1. bixbyite In₂O₃, Cr_In, charge +1, spin 1, on the In site with 6 O at a mean 2.19 Å, about C2 symmetry, nucleus: In with 6 O at 2.13 to 2.26 Å, 3.33 Å from the atom with the most spin, mean of 2 alike: r2SCAN on HSE06 geometries (remark: the isotropic part lacks core polarization) indium-115 isotropic HFC constant 60.7 MHz, b(¹¹⁵In) (A∥ = a + 2b) 1.77 MHz
2. InGaZnO₄ (P2/m), Oᵢ, Ga and Zn ordered in rows, charge -1, spin 1/2, about Cs symmetry, nucleus: In with 7 O at 2.17 to 2.36 Å, 3.94 Å from the atom with the most spin: r2SCAN on HSE06 geometries (remark: this charge is never the stable one; the state is in doubt; the isotropic part lacks core polarization) indium-115 isotropic HFC constant -80.5 MHz, b(¹¹⁵In) (A∥ = a + 2b) 2.08 MHz